Computed values

K3Ag2AuF6 (C2/m) | r²SCAN+D3(BJ)-ATM | computed band-gap energy 2.94 eV
BaPt2Cu4 (I4/mmm, tetragonal) | HSE03 | computed band-gap energy 0.00 eV
ordered Ti0.75Zr0.25C (P-6m2, hexagonal), keeping the Hf3ZrC4 lattice | rSCAN | computed band-gap energy 0.00 eV
magnesium boron nitride (Mg3BN3) (P63/m, hexagonal), under 6 GPa | r²SCAN+D3(BJ) | computed band-gap energy 2.88 eV